{"compound": "SH-loss channel giving rearranged [Zr(SH)]⁻ in gas-phase DEA to Zr(SH)₂", "method": "ωB97M-V//ωB97X-D3(BJ)", "remark": "not checked against measurements; a ground state's spin is unsure; spin-contaminated", "thermodynamic threshold energy at 0 K [eV]": 1.43}
{"compound": "gas-phase dissociative ionization e⁻ + GeHMe2Cl → GeHMeCl + CH3⁺ + 2 e⁻", "method": "B2GP-PLYP-D3(BJ)//ωB97X-D3(BJ)", "remark": "not checked against measurements", "thermodynamic threshold energy at 0 K [eV]": 13.15}
{"compound": "H interstitial in amorphous Ga-Zn-O (Ga:Zn = 2:1)", "system": "168-atom model no. 3", "method": "r2SCAN + transition-state theory", "remark": "a learned potential made the glass; not checked against measurements", "ratio of proton to deuteron diffusion coefficients at 100 °C": 1.7, "ratio of proton to deuteron diffusion coefficients at 200 °C": 1.7, "ratio of proton to deuteron diffusion coefficients at 300 °C": 1.7, "ratio of proton to deuteron diffusion coefficients at 400 °C": 1.6}
{"compound": "sp²-bonded a-BN", "system": "reaction B-N + NH3 → B-NH2 + H-N of one molecule with one B-N bond, one 1.51 Å bond screened for low saddle-point and product energies, nearest neighbours 3 N for the attacked B and 3 B for the leaving N, whose remaining bonds lie 105° and 135° from this one", "method": "rev-vdW-DF2 on r2SCAN+rVV10 geometries", "remark": "the same calculation in r2SCAN+rVV10 missed its lab check on reaction energies; the glass is a bond-switching model", "ΔE_r with respect to the isolated gas molecule and the empty glass host (exothermic if < 0) [eV]": -2.63}
{"compound": "copper dialuminide (CuAl₂)", "space_group": "No. 140", "system": "bound He–vacancy pair, with the vacancy on the Al site,, 9 Al and 4 Cu around the helium atom", "method": "DFT (r2SCAN)", "remark": "rough, from a coarse k-mesh", "relaxation volume ΔV_rel [Å^3]": 1.1}
{"compound": "electron-attachment-induced NH₂ loss from gas-phase Cu(NH₂)₂ giving Cu(NH₂)⁻", "method": "PBE0-D3(BJ)//ωB97X-D3(BJ)", "remark": "not checked against measurements; the double hybrid and the other functionals disagree", "thermodynamic threshold energy at 0 K [eV]": 2.06}
{"compound": "gaseous Si(CH2)(CH3)3", "method": "ωB97X-D3(BJ)", "μ [D]": 0.05}
{"compound": "reaction Ti(CH3CH(CH3)O)3(NH3)* → Ti(CH3CH(CH3)O)3* + NH3* on N/Ti-terminated TiN(100)", "method": "harmonic transition-state theory on rev-vdW-DF2", "remark": "this method missed its lab check on barriers; the saddle is mainly another motion than the bond's breaking", "log₁₀ of the forward rate constant k_f (s⁻¹) at 200 °C": 10.0, "log₁₀ of the forward rate constant k_f (s⁻¹) at 300 °C": 10.6, "log₁₀ of the forward rate constant k_f (s⁻¹) at 400 °C": 11.0, "log10 of the reverse reaction rate per site in s⁻¹ at unit coverages and 300 °C": 9.3}
{"compound": "pair of neutral Zn and Y atoms in vacuum", "system": "lowest-energy state found, separate α and β spatial orbitals", "method": "scalar-relativistic r2SCAN", "⟨S^2⟩ at 0.6 Å separation": 8.75, "⟨S^2⟩ at 0.7 Å separation": 3.78, "⟨S^2⟩ at 0.8 Å separation": 3.78, "⟨S^2⟩ at 0.9 Å separation": 3.77, "⟨S^2⟩ at 1 Å separation": 3.77, "⟨S^2⟩ at 1.1 Å separation": 3.77}
{"compound": "amorphous Al₂O₃ surface with an OH density of 7.2 nm⁻²", "system": "reaction Hf(NO3)4 → Hf(NO3)3* + NO3*, 1.11 nm² periodic slab model", "method": "HSE06-D3(BJ)//r2SCAN+rVV10", "remark": "not checked against measurements; one patch of a glass that a learned potential made; other bonds change too; the slab has a lower form", "energy change from isolated reactants to adsorbed products, surface annealed [eV]": -1.78}
{"compound": "gas-phase ion-pair formation e⁻ + C5Me5 → C10H14⁺ (SMILES C=C1C(C)=C(C)C(C)=C1C) + H⁻ + e⁻", "system": "parent molecule: pentamethylcyclopentadienyl radical", "method": "ωB97M-V//ωB97X-D3(BJ)", "remark": "not checked against measurements", "thermodynamic threshold energy at 0 K [eV]": 8.50}
{"compound": "SiH₃Cl* dissociation to SiH₂Cl* and H* on the Ni/Si-terminated NiSi(111) surface with 2.6 preadsorbed Si atoms per nm²", "system": "periodic surface cell of 1.16 square nanometres", "method": "harmonic transition-state theory on RPBE//rev-vdW-DF2", "log10 of the reverse reaction rate per site in s⁻¹ at unit coverages and 300 °C": 2.1, "log10 of the probability of reaction per surface impingement from the gas at 300 °C": -9.4}
{"compound": "Ni₂Al₃", "space_group": "No. 164", "system": "Ti dopant on a Ni site (Ti_Ni)", "method": "r2SCAN + defect scattering theory", "remark": "not checked against measurements", "isotropic average of the dilute-limit defect resistivity per at.% [μΩ cm per at.%]": 50.0, "a-axis residual resistivity per atomic percent in the dilute limit [μΩ cm per at.%]": 40.5, "c-axis residual resistivity per atomic percent in the dilute limit [μΩ cm per at.%]": 69.1}
{"compound": "SiF₄ adsorbate on a clean Cu₂O(111) substrate", "system": "intact molecule, surface coverage 0.81 nm^-2", "method": "HSE06-D3//r2SCAN+rVV10", "remark": "not checked against measurements; distant slab atoms move, so it may depend on the cell's size; the surface is metastable, as it has a lower form", "energy of adsorption, negative when adsorption is favorable [eV]": -1.08}
{"compound": "[Sn(HPO₄)(OH)₂]2- in aqueous media", "system": "trigonal pyramidal, singlet, ligand bound by 1 phosphoryl O, protonated at phosphoryl O; ligand, in any protonation state: phosphate", "method": "ωB97M-V/SMD//B3LYP-D4 with no outer waters", "Wiberg bond order from Sn to the ligand's phosphoryl O": 0.47, "smallest WBI between Sn and coordinated OH⁻": 0.52, "highest Wiberg bond index (WBI) between Sn and a hydroxide ligand": 0.63}
{"compound": "ZnF₂(110) plus one ZnF₂ unit", "system": "reaction Zn* + 2 F* + CH4(g) → ZnF(CH3)(g) + HF(g) at the added Zn atom (originally bonded to 5 F), in-plane supercell area: 1.65 nm2", "method": "r2SCAN+rVV10", "remark": "this method missed its lab check on which materials etch", "energy of the overall reaction per atom removed [eV]": 3.18}
{"compound": "initially bare Cu(111), after adding 9.1 Cl per nm²", "system": "one impact of a neutral 50 eV Ar atom, incident along the normal, aimed at a point 0.1 Å from the middle of the widest gap between the top atoms, on a line that passes 0.09 Å from Cu 0.5 Å below the top and 1.39 Å from Cu 2.5 Å below the top, slab at 0 K, depths below the host's highest atom, negative above it", "method": "r2SCAN molecular dynamics", "remark": "the pseudopotentials make the closest collision's repulsion too high; one trajectory, not a mean", "substrate kinetic energy E_k at 0.8 fs [eV]": 0.00, "substrate kinetic energy E_k at 5 fs [eV]": 0.00, "substrate kinetic energy E_k at 9.2 fs [eV]": 0.00, "substrate kinetic energy E_k at 13.4 fs [eV]": 0.00, "substrate kinetic energy E_k at 17.8 fs [eV]": 0.60, "substrate kinetic energy E_k at 20.9 fs [eV]": 12.93}
{"compound": "a free neutral Be atom", "system": "lowest spin-unrestricted state found", "method": "scalar-relativistic r2SCAN", "net number of unpaired spins": 0.00, "highest occupied orbital energy [eV]": -5.75}
{"compound": "the gas-phase reaction TaF5(NMe3) → TaF5 + NMe3", "method": "a collision-limit estimate on CCSD(T)//PBE0-D3(BJ)", "remark": "not checked against measurements", "log10 of the upper limit to the high-pressure-limit rate constant (s⁻¹) at 200 °C": 1.6, "log10 of the upper limit to the high-pressure-limit rate constant (s⁻¹) at 300 °C": 4.4, "log10 of the upper limit to the high-pressure-limit rate constant (s⁻¹) at 400 °C": 6.4}
{"compound": "Si0.5Ge0.5(100), with OH on each dimer's Si and H on its Ge, on alternate sides of the row", "system": "Cl atom (bonded to Mo; one of 2 alike) of intact adsorbed MoO2Cl2, coverage 0.82 per nm²", "method": "r2SCAN on r2SCAN+rVV10 geometries", "remark": "one random arrangement of the alloy; at best metastable, as a reacted form is lower", "ground-state Bader charge of Cl [e]": -0.49}
{"compound": "baddeleyite-type hafnium oxide", "system": "Ba dopant on a Hf site (Ba_Hf), net spin moment: 1 μB for charge -1, 0 μB for charge -2", "method": "DD-r2SCAN", "remark": "one charge is never the lowest (negative U); the host also self-traps holes; from an extrapolated curve; such barriers missed their lab check, and real ones can be far lower", "E_b,p (classical, CC diagram, q = -2 before capture) [eV]": 0.16}
{"compound": "single Mo adatom on one pseudomorphic layer of Nb grown on W(110)", "method": "RPBE", "remark": "not checked against measurements; the added element's arrangement is assumed", "minimum activation energy for surface diffusion by hopping [eV]": 0.341}
{"compound": "ordered InAs₀.₂₅P₀.₇₅", "space_group": "No. 215", "system": "Cl interstitial (Clᵢ), chemically ordered alloy, growth conditions giving the lowest formation energy, Δμ(Cl) = -1.71 eV with respect to elemental Cl", "method": "r2SCAN+rVV10 with HSE06 band edges", "remark": "a lower state may be missing; not checked against measurements", "formation energy (charge +1, Fermi level at VBM) [eV]": 1.88, "formation energy (charge -1, Fermi level at VBM) [eV]": 3.61, "defect formation energy at mid-gap [eV]": 2.45}
{"compound": "gas-phase dissociative electron attachment e⁻ + TiCp(NH2) → Ti(NH2) + Cp⁻", "method": "PBE0-D3(BJ)//ωB97X-D3(BJ)", "remark": "not checked against measurements", "thermodynamic threshold energy at 0 K [eV]": 2.56}